First-principles data

the surface reaction NiCl2(ads) + Si(CH3)3(ads) → NiCl(ads) + SiCl(CH3)3(ads) on Ni(111) was studied in harmonic transition-state theory on RPBE//rev-vdW-DF2 (remark: only an estimate, as no saddle converged), where its log10 of the forward rate constant in site⁻¹ s⁻¹ at 200 °C and unit coverages equals -6.1, its log10 of the forward rate constant in site⁻¹ s⁻¹ at 300 °C and unit coverages equals -3.0, its log10 of the forward rate constant in site⁻¹ s⁻¹ at 400 °C and unit coverages equals -0.8 and its log10 of the backward rate constant in site⁻¹ s⁻¹ at 300 °C and unit coverages equals -0.5.

Within rev-vdW-DF2, Cu(hfac)(cod)* → Cu(cyclo[CCH2CH2CHCHCH2CH2CH])(hfac)* + H* on Al-terminated θ-CuAl2(001) at 3.8 C2H5 per nm² precoverage (1.83 nm² cell, cod: 1,5-cyclooctadiene, hfac: hexafluoroacetylacetonate) (remark: this method missed its lab check on clean surfaces' barriers; the barrier may be too high, as the path starts above the reactants' lowest state; the surface itself rearranges; the layer rearranges into a higher form than its reference, and a lower one may exist; the clean surface was searched harder than the layer; it binds differently on the clean surface) is found to have a ΔETS relative to the clean surface (gas-phase reference for both) of 0.67 eV.

Within PBEsol on HSE06 geometries, the hafnium-fluorine pair (Hf_Ge–F_O) in hexagonal GeO2 (defect charge 0, electron spin 1/2, point symmetry ~C1) (remark: this charge is never the stable one) is found to have a N↑ − N↓ summed over all F atoms of 0.11 electrons, a N↑ − N↓ summed over all Ge atoms of 0.43 electrons, a N↑ − N↓ summed over all Hf atoms of 0.05 electrons and a N↑ − N↓ summed over all O atoms of 0.41 electrons.

Within binary-encounter-Bethe (BEB) theory on G0W0 levels//ωB97X-D3(BJ), gaseous GeCl2(OH2) (name: aquadichlorogermanium) (remark: not checked against measurements) is found to have a Maxwellian-averaged ionization rate coefficient at an electron temperature of 2 eV of 3.5e-16 m³/s, a Maxwellian-averaged ionization rate coefficient at an electron temperature of 3 eV of 3e-15 m³/s, a Maxwellian-averaged ionization rate coefficient at an electron temperature of 5 eV of 2e-14 m³/s and a Maxwellian-averaged ionization rate coefficient at an electron temperature of 10 eV of 9.8e-14 m³/s.

Within DD-PBE0 on HSE06 geometries, a silver-for-gallium substitution in ZB GaAs (charge -1, spin 1/2, about C1 symmetry, nucleus: As with 4 Ga at 2.46 to 2.47 Å, 3.96 Å from the atom with the most spin) (remark: sensitive to the k-mesh) is found to have a site spin magnetisation (Voronoi-cell integration) of 0.041 electrons.

The band of the O-H stretch of OH bonded to Si (one mode per cell) at the reacting site after the step H2O(g) → OH* + H* (at two bonded surface atoms (bare Si and bare Si)) on otherwise H-passivated (110) surface of Si (supercell cross-section 1.3 nm²) was studied in PBEsol (remark: not checked against measurements; the product may have lower forms), where its out-of-plane IR intensity per cell equals 0.0 km/mol.

Within r²SCAN+rVV10, the reaction O-H* + Sn(tBu)(NMe2)3 → O-Sn(tBu)(NMe2)2* + HNMe2 (first ligand exchange) on hydroxylated α-Al2O3(0001) slab carrying 15.3 bridging OH groups per square nanometre (slab area 1.37 nm² per cell) (remark: this method missed its lab check on barriers; a lower path may exist) is found to have a forward barrier from the adsorbed state of 0.90 eV, a relative energy of the TS (separated reactants = 0) of -0.27 eV and a transition-state energy relative to the adsorbed products of 0.00 eV.

Within rev-vdW-DF2, the surface-bound Cl atom on a slab of RuAl(110) with Al and Ru in the top layer (Cl areal density 1.3 nm⁻², minimum-energy site) (remark: this method missed its lab check on pure metals) is found to have an energy of HCl(g) → adsorbed Cl + ½ H2(g), negative if exothermic of -1.47 eV.

Within LAK on r²SCAN geometries, an O atom (bonded to 2 Ga and 2 Zn; 2.91 Å from the defect) (the lower in coupling of 2 such) at an O vacancy holding one H (charge +1; as H on metal; the missing O was bonded to 3 Ga; nearest metals Ga at 1.6 Å, Ga at 2.7 Å, Ga at 3.2 Å, Ga at 3.4 Å and Zn at 3.4 Å) in amorphous gallium-zinc oxide (2:1 Ga:Zn) (remark: such values missed their lab check; a learned potential made the glass) is found to have a C_Q(¹⁷O) of -3.74 MHz.

an Ni atom dissolved interstitially in amorphous GeO2 (most stable site in each amorphous cell, cell-averaged) was studied in HSE06 on r²SCAN geometries (remark: not checked against measurements; a learned potential made the glass), where its transition level (2+/0) above Ev equals 3.22 eV.

Within optB88-vdW//rev-vdW-DF2, CH3CH2I* → CH2CH2I* + H* on Rh(111) precovered with 3.0 CH2CHCH2/nm² (cell cross-section 1.01 nm^2) (remark: the same calculation in rev-vdW-DF2 missed its lab check on clean surfaces' barriers) is found to have an Ea from the adsorbed reactant of 1.15 eV and a ΔETS relative to the clean surface (gas-phase reference for both) of 1.27 eV.

Si2Cl6 adsorbed on Si-terminated PtSi(011) (axes b < a < c) with 17.7 Pt per nm² adsorbed beforehand (cell cross-section 1.58 nm^2) was studied in RPBE//rev-vdW-DF2 (remark: the same calculation in rev-vdW-DF2 missed its lab check on clean surfaces; it binds differently on the clean surface), where its adsorption energy difference from the bare surface (positive if weaker) equals 0.23 eV.